Computed values

amorphous SiO2 of ordinary density, built by bond switching, reaction Si-O + HBr → Si-Br + H-O of one molecule with one Si-O bond, at one 1.6 Å bond picked as typical, with the attacked Si bonded to 4 O, and the leaving O to 2 Si at an angle of 155° to the bond, at the transition state / r2SCAN+rVV10 (remark: the glass is a bond-switching model; the attacked bond doesn't fully break) / imaginary-mode wavenumber with the rest of the host held rigid: 37 cm-1 / d(Si–O) between the attacked and leaving atoms: 1.79 angstrom / distance between the attacked Si and the Br of the molecule: 2.74 angstrom / distance between the Br of the molecule and the transferred H: 2.76 angstrom / distance d(O–H) between the leaving and transferred atoms: 0.98 angstrom